Calculated properties

At the DFT (r2SCAN) level, zinc-blende SiC (3C, F-43m) with 3.12% Mn substitution on the C sublattice (1.5×10²¹ dopants/cm³) (periodic array of neutral dopants, at the undoped r2SCAN lattice, site symmetry m, no spin-orbit coupling) (remark: not checked against measurements; another form is close in energy, and other methods may prefer it; the valence band edge is ill-defined) shows a theoretical mean energy of the lowest minority-spin impurity band in the gap above the valence band edge of 0.23 eV, a theoretical lower band edge of the lowest impurity band in the minority-spin channel inside the gap, above the valence-band top of 0.03 eV, a theoretical E_IB,top − E_VBM for the lowest minority-spin in-gap impurity band of 0.41 eV, a filling fraction of the lowest-lying minority-spin impurity band within the gap of 100 %, a PDOS weight on Mn of the lowest minority-spin in-gap impurity state of 51 % and a percentage of the lowest-energy minority-spin dopant-induced gap band residing on atoms next to manganese of 15 %.